DFT results

SrCuMnGe2 (I-4m2), (100) surface, 6.3 Å film by HSE06 → magnetic moment 0.7 μB per atom
HfMoSn2Se8 (hafnium molybdenum tin selenide) (C2/m, No. 12) by PBEsol (remark: not the ground state) → magnetic moment 0.0 μB per atom